Formula  Space group  System  Method  Remark  Result
RhPt₂Al₄  R-3m, #166  -  vdW-DF2  -  average DOS within approximately ±0.2 eV of the Fermi level 0.217 states/eV per atom
NbWSe₃Te  P3m1, #156  -  rVV10  -  average DOS within approximately ±0.2 eV of the Fermi level 0.624 states/eV per atom; Hill-averaged shear modulus G_H 22.80 GPa; aggregate Young's modulus Y (VRH) 58.43 GPa; elastic stiffness constant C11 123.8 GPa; elastic stiffness constant C12 42.39 GPa; elastic stiffness constant C13 13.53 GPa
Zn3Al  C2/m  -  HISS  -  average DOS within approximately ±0.2 eV of the Fermi level 0.244 states/eV per atom; average band velocity magnitude at E_F 15.14 10⁵ m/s
SbTe₃  P4/mmm, #123  -  N12-SX  doubtful  average DOS within approximately ±0.2 eV of the Fermi level 0.436 states/eV per atom; average band velocity magnitude at E_F 14.50 10⁵ m/s
germanium monotelluride  P3m1, #156  -  LDA (VWN)  -  average DOS within approximately ±0.2 eV of the Fermi level 0.111 states/eV per atom
TiCoSi  P4/nmm, #129  -  BEEF-vdW  -  average DOS within approximately ±0.2 eV of the Fermi level 0.846 states/eV per atom; Hill-averaged shear modulus G_H 90.99 GPa; aggregate Young's modulus Y (VRH) 231.8 GPa; elastic stiffness constant C11 252.5 GPa; elastic stiffness constant C12 144.9 GPa; elastic stiffness constant C13 101.7 GPa
Ti₄GaSn  P-6m2, #187  -3% biaxial strain in the (11-20) plane  r²SCAN+SOC  -  average DOS within approximately ±0.2 eV of the Fermi level 0.886 states/eV per atom; strain energy 25.20 meV atom⁻¹; mean biaxial stress (tension positive) -8.430 GPa
LaZn3  P63/mmc  on the lattice of LaAl3  mBEEF  -  average DOS within approximately ±0.2 eV of the Fermi level 0.824 states/eV per atom